Calculated properties

According to PBEsol, MoZrSi₂ (P2₁/m, #11) has an atomic volume of 15.6 Å³ per atom.
At the HISS level, TiTaCd2 (P4/mmm) shows a calculated Eg of 0.00 eV.